Computed values

Task: estimate the r²SCAN result for a W4Ni2Rh3Ir7(101) slab (Pm, No. 6) (NM calculation).
Answer: E_surf 3.04 J/m^2